DFT results

* Y3Ir2PdAl3 [P-62m], 193Ir Mössbauer spectrum: r2SCAN quadrupole splitting (Ir) 4.98 mm/s, field gradient Vzz (Ir) 32.3 ×10²¹ V/m², field gradient's asymmetry (Ir) 0.00